Simulation summary

| Compound | Symmetry | System | Method | Remark | Result |
|---|---|---|---|---|---|
| rutile TiO2 with 2 Al for Ti and 1 O vacancy in 16 formula units | - | lowest arrangement found, (101) film strained 50% of the way to the lattice of MoO2, space group P1 | DFT (PBEsol) | not checked against measurements; the rutile cell can't hold a distortion that may lower it; for one orientation of the dopants | energy of the strained cell relative to the stress-free cell 24.5 meV per formula unit; avg. in-plane stress (tensile +, compressive −) 5.7 GPa; in-plane strain imposed via the basal lattice parameter (positive = tensile) 2.90 %; in-plane film strain due to the mismatch in c (positive if tensile) -2.72 % |
| O vacancy in a stack of amorphous HfO2 and amorphous SiO2 between TiN(001) electrodes with 1.7 more O per nm² | - | 11.4 Å from the electrode's outer plane at interface 1 (with the amorphous HfO2) and 0.8 Å from the boundary between the oxides, in the amorphous HfO2, at a site bonded to 2 Hf + 1 Si, 8.6×10¹³ per cm² | LAK | one site in one model; not checked against measurements | E_f(EF,electrode) relative to molecular O2 6.03 eV; oxygen scavenging energy of this site, with the O ending as an interstitial in the electrode interior (negative = favorable) 7.76 eV; O scavenging energy, site to pre-existing electrode N vacancy (negative if favorable) 1.55 eV; E(O moved to nearer interface) − E(O at this site) 1.02 eV |
| rhombohedral Bi2Te3 | R-3m | B on Te's site, on the 6c site with 3 Bi + 2 Te neighbours at a mean 3.36 Å | hybrid DFT (HSE06) | a further charge may be stable; this method missed its lab check | maximum stable charge state, q_max 3 e; lowest charge state that is stable -1 e |
| a parallel bilayer of HfSe2 in AbC BcA stacking | - | sites lettered from the bottom, anions in capitals | r2SCAN+rVV10 | not checked against measurements | relative energy with respect to AbC AbC stacking 23.75 meV per unit cell |
| PCH3 on Cu(111) | - | - | rev-vdW-DF2 | - | shortest adsorbate-to-substrate P–Cu bond distance 2.20 Å; intra-adsorbate C–H bond length 1.10 Å; intra-adsorbate C–P bond length 1.84 Å |
| Mo(110) surface carrying 14.3 adsorbed fluorine atoms per nm², with no termination before adsorption | - | surface area of 0.84 nm² per cell | RPBE//r2SCAN+rVV10 | r2SCAN+rVV10 missed its lab check on level shifts | electron work function 5.65 eV; ΔWF vs. unmodified surface 1.26 eV |
| gaseous AlCl2(NHtBu) | - | name: (tert-butylamido)dichloroaluminium | ωB97M-V//ωB97X-D3(BJ) | - | N 2p contribution to the orbital from which the electron is removed in vertical ionisation 73 %; C 2p contribution to the orbital from which the electron is removed in vertical ionisation 13 %; Al 3p contribution to the orbital from which the electron is removed in vertical ionisation 5 %; √⟨r²⟩ of the orbital emptied upon vertical ionization 1.6 Å |
| first activated complex formed when an aqueous H2PO4⁻ ion breaks the aluminum–oxygen bond of the Al2O3 model compound Al(OH)2(H2O)-OAl(OH)2(H2O) | - | 3 further explicit waters, etchant at 1 mol/L, a path on which the metal first binds the new group; at this point: Al-O forms | B3LYP-D4/C-PCM | - | aluminum–oxygen separation along the bond to the leaving group 1.814 Å; imaginary frequency magnitude 116 cm^-1; interatomic distance r(Al-O) for the developing bond 2.639 Å; angle between the incoming and leaving groups at the reaction center 67 degrees |
| NiSi | Pnma | F interstitial migration, via kick-out of Si by F, along the fastest direction [010], p(HF) = p(H2) = 1 bar, assuming a dilute solution and no compound formation | RPBE + harmonic transition-state theory on rescaled r2SCAN geometries and vibrations | not checked against measurements | log10 permeability in atoms/(m·s) at 100 °C -37.9; log10 permeability in atoms/(m·s) at 400 °C -13.0; log10 permeability in atoms/(m·s) at 800 °C -1.4 |
| adsorbed acetylacetonate decomposing to CH3CCHC(CH3)O* + O* on an Al/Rh-terminated RhAl(110) slab | - | acac: acetylacetonate | optB88-vdW//rev-vdW-DF2 | the same calculation in rev-vdW-DF2 missed its lab check | barrier height from the adsorbed reactant to the transition state 0.31 eV |
| r-TiO2 (rutile phase) | - | (111) film at +3% biaxial strain, space group Cc, the ideal rutile cell's axes a ≤ b, single domain at 0 K and fixed strain | r2SCAN+rVV10 with PBEsol's Born charges and ε∞ | this method missed its lab check; functionals disagree on how polar it is; the cell is polar, so this may be a frozen ferroelectric's response; undoped rutile TiO2 comes out much too soft | lowest principal static dielectric constant 129; median eigenvalue of the static permittivity tensor εs 149; maximum principal static relative permittivity 360 |
| cubic BAs | F-43m | P interstitial defect, μi = μi(pure element) for every species | r2SCAN with HSE06 band edges | a lower state may be missing; not converged with the cell's size; not checked against measurements | formation energy (EF = Eg/2) 6.94 eV; ground-state defect charge for EF − EV = Eg/2 -1 e |
| Σ3 (112)[1-10] symmetric tilt grain boundary of CsCl-structured RuAl with substitutional Ta on Al sites | - | solute coverage of 1.15 nm⁻² | RPBE | not checked against measurements | minimum E_seg with respect to an equivalent bulk RuAl site (negative if bound) -0.15 eV |
| CH3N(CH)CH* → CH3NCH* + CH* on Ni(111) | - | - | harmonic transition-state theory on r2SCAN+rVV10//rev-vdW-DF2 | the same calculation in rev-vdW-DF2 missed its lab check on barriers | base-10 logarithm of the forward reaction rate constant in s⁻¹ at 200 °C 5.4; base-10 logarithm of the forward reaction rate constant in s⁻¹ at 300 °C 6.6; base-10 logarithm of the forward reaction rate constant in s⁻¹ at 400 °C 7.5; log₁₀(k_−1/s⁻¹), reverse step, per site with θ = 1 for each reacting adsorbate, T = 300 °C 2.0 |
| clean Ru(0001) | - | reaction Cl* + SiH3* → SiH3Cl (ligand's removal by a reducing agent's fragment; following SiH3Cl → SiH3* + Cl*; the grafted Si is bonded to three Ru of the surface), A = 1.01 nm² per surface cell | r2SCAN+rVV10 | other bonds change too | TS bond length of the longer of the two H–Ru bonds that are cleaved 1.80 Å; lower bound on the imaginary mode frequency at the first-order saddle point 175 cm^-1 |
| alpha-quartz SiO2 | - | native Si interstitial, total spin moment of 0 μB in the +4 charge state and 1 μB in the +3 charge state, with a metastable structure in the +3 charge state | DD-r2SCAN | one charge is never the lowest (negative U); an unsure charge correction; the carrier changes its orbital on the way; one vibration describes it poorly; such barriers missed their lab check, and real ones can be far lower | classical hole trapping barrier from configuration-coordinate potential energy curves, defect charge +3 before capture 0.17 eV |
| amorphous InGaZnO4 | - | O atom (bonded to 2 In and 1 Ga; 2.79 Å from the defect) at an O vacancy (charge 0; the missing O was bonded to 2 Ga and 1 Zn; nearest metals Ga at 1.4 Å, Ga at 1.5 Å, Zn at 2.8 Å, In at 2.9 Å and In at 3.4 Å) | DFT (r2SCAN) | not checked against measurements; a learned potential made the glass; includes a lasting rearrangement of the glass; with the core hole its sign may differ | ΔEB(O 1s, initial state) with respect to the pristine-film O average 0.04 eV; O 1s BE shift (initial state only, same atom, defective minus pristine) -0.08 eV |
| zinc-blende GeSi | F-43m | Nb on Ge's site, ordered model, charge -1, 2 unpaired electrons, no free-carrier scattering, 1e20 defects/cm³ | PBEsol (partly with r2SCAN force constants) + T-matrix and Boltzmann transport | the same calculation in r2SCAN missed its lab check on dopants that give free carriers; leaves out scattering by the defect's spin or reorientation; from a small supercell, whose images affect the defect strongly; the real, disordered material conducts heat much less well | mean phonon relaxation rate due to defect scattering at 0.5 THz 0.061 ns⁻¹; mean phonon relaxation rate due to defect scattering at 1 THz 1.1 ns⁻¹; mean phonon relaxation rate due to defect scattering at 1.5 THz 8.1 ns⁻¹; mean phonon relaxation rate due to defect scattering at 2 THz 160 ns⁻¹; mean phonon relaxation rate due to defect scattering at 3 THz 90 ns⁻¹; mean phonon relaxation rate due to defect scattering at 4 THz 73 ns⁻¹ |
| H2F3⁻-induced rupture of the Si–O linkage of Si(OH)3-OH in aqueous medium | - | extra explicit waters: 3, etchant: 1 M, mechanism: associative | PBE0-D3(BJ)/SMD//B3LYP-D4 | this method missed its lab check | ΔG‡(25 °C, largest rise from reactants or any earlier minimum) 54.4 kJ mol⁻¹; log10 k (Eyring, per bond, k in s⁻¹, 25 °C, 1 M etchant) 3.3 |
| interstitial oxygen near the interface between amorphous HfO2 and the underlying amorphous InGaZn4O7 | - | in amorphous HfO2, 1.9 Å away from interface 1, relaxed coordination 2 × Hf + 1 × O in charge state +2 and 4 × Hf in charge state -2 | hybrid DFT (HSE06) | one site in one model; this method missed its lab check | Fermi-contact term A_iso for O-17, atom of highest spin density, q = +1 -48.2 MHz |
| twofold-coordinated N with a dangling bond (bonded to two Si) near the Si3N4/Si(001) interface | - | 3.3 Å into the amorphous Si3N4 from interface 1, total charge 0, reaction: N• + H2 → N-H + H | LC-ωPBE | one path at one site in one model; the bonds that change differ from those named; an end point may not be fully relaxed; more than one step, with one saddle converged; the path dips below its end; not checked against measurements | reverse activation energy 0.59 eV |
| gaseous ZrCp(NMe2)3 | - | name: (cyclopentadienyl)tris(dimethylamido)zirconium | ωB97X-D3(BJ) | - | smallest N–Zr–N bond angle 104 degrees; ∠(N–Zr–N)_max 105 degrees |
| calcium-doped ZrO2 in the polar Pca2_1 phase, Ca on 3.12% of cation sites with compensating V_O on 1.56% of O sites | - | (111) film, -1% biaxial strain, Zr31CaO63 SQS cell, homogeneous polarization switching via the tetragonal phase | r2SCAN+rVV10 | - | average relative displacement of anions and cations on polarization reversal 0.545 Å; effective charge of an anion over its travel -1.98 e |
| tetragonal (P42/nmc) Hf0.5Zr0.5O2 with Y on 6.25% of the cation sites and compensating vacancies on 1.56% of the O sites | - | clamped to the polar phase's (001) plane at 0% biaxial strain, in its own lowest orientation, one quasi-random Hf15Zr15Y2O63 cell | DFT (r2SCAN) | the same calculation in r2SCAN+rVV10 missed its lab check; the tetragonal cell is distorted, and is tetragonal only on average | ΔE vs. polar Pca21 film 29.3 meV per formula unit |
| amorphous In-Ga-Zn oxide (In:Ga:Zn = 2:2:1) | - | Zn atom (neighbours O at 1.94, 2.00, 2.03, 2.07 and 2.12 Å; nearest metal Ga at 2.72 Å; 3.64 Å from the defect) at interstitial H (charge 0; as H on metal; nearest metals Zn at 1.7 Å, Ga at 1.9 Å, In at 2.9 Å, Ga at 3.1 Å and In at 3.1 Å) | HSE06 on r2SCAN geometries | a learned potential made the glass; the structure isn't a minimum in HSE06; the isotropic part lacks core polarization; this form is never the stable one in HSE06 | Fermi contact term a_iso for ⁶⁷Zn -3.5 MHz; smallest-magnitude ⁶⁷Zn A-tensor principal component -1.9 MHz; principal ⁶⁷Zn hyperfine coupling constant of intermediate magnitude -3.9 MHz; ⁶⁷Zn hyperfine coupling Azz (largest-magnitude principal value) -4.8 MHz |
| transition state of the gas-phase reaction Ru(C2H5)Cp(CO)2 + Si(NH2)4 → Ru(NH2)Cp(CO)2 + Si(NH2)3(CH2CH3) | - | singlet path; second reactant: a molecular model of an amino group; surface modeled: silicon nitride | ωB97X-D3(BJ) | another of the model's groups binds in the highest saddle, which may lie too low | Si···C separation in the nascent bond 2.13 Å; MBO(Si···C) for the bond being formed 0.81 |
| gas-phase CH4 activation by PtCl2(CO) through oxidative addition to yield PtH(CH3)Cl2(CO) | - | - | transition-state theory with Eckart tunneling on PW6B95-D3(BJ)//ωB97X-D3(BJ) | the same calculation in ωB97M-V missed its lab check on rates; may be far slower at low pressure | log10 k_HPL at 100 °C (k in cm³/molecule/s) -21.2; log10 k_HPL at 200 °C (k in cm³/molecule/s) -19.4; log10 k_HPL at 300 °C (k in cm³/molecule/s) -18.1; log10 k_HPL at 400 °C (k in cm³/molecule/s) -17.2 |
| cleavage of the Si-N bond in Si(NH2)3-N(SiH3)2 (Si3N4 cluster model) by aqueous HF in the presence of HCl | - | associative reaction path, 1 M etchant as a preformed complex, 3 added explicit waters | r2SCAN-D4/SMD//B3LYP-D4 | this method missed its lab check; in ωB97M-V/SMD it lies below a neighboring minimum, so is no barrier from that side | relative Gibbs energy of the third transition state (hydrogen transfer, 25 °C, separated reactants = 0) -82.1 kJ mol⁻¹ |
| W(CH3)6 adspecies on the Si termination of tetragonal WSi2(112) | - | - | detailed balance with unit sticking on optB88-vdW//rev-vdW-DF2 | the same calculation in rev-vdW-DF2 missed its lab check on binding energies | base-10 logarithm of the desorption rate constant in s⁻¹ at 200 °C 9.3; base-10 logarithm of the desorption rate constant in s⁻¹ at 300 °C 10.5; base-10 logarithm of the desorption rate constant in s⁻¹ at 400 °C 11.3 |
| gas-phase dissociative ionization e⁻ + Y(OMe)3 → Y(OMe)2 + OCH3⁺ (rearranged) + 2 e⁻ | - | - | PBE0-D3(BJ)//ωB97X-D3(BJ) | not checked against measurements | thermodynamic energy threshold E_thr at 0 K 11.85 eV |
| Ta(CH3)3(NH3)Cl2* → Ta(CH3)2(NH3)Cl2* + CH3* on the N-terminated ε-TaN(10-11) surface | - | - | optB88-vdW//rev-vdW-DF2 | this method puts whole depositions too far uphill | reaction energy with each species adsorbed separately -1.35 eV |
| the reaction CH3CH(CH)NC(CH3)N* + O* → CH3CH(C)NC(CH3)N* + OH* on Co(0001) | - | - | rev-vdW-DF2 | not checked against measurements | reaction energy with each species adsorbed separately 0.10 eV |